pristine Si(001)(2×1), band of the twist of BH2 bonded to two Ge (one mode per cell) at the reacting site after the step BH3(g) → BH2* + H* (at the two atoms of one dimer (bare Ge and bare Ge)), 2.4 nm² supercell by r²SCAN+rVV10 (remark: the product may have lower forms) => harmonic normal-mode frequency 660 cm-1, harmonic frequency with H replaced by D 483 cm-1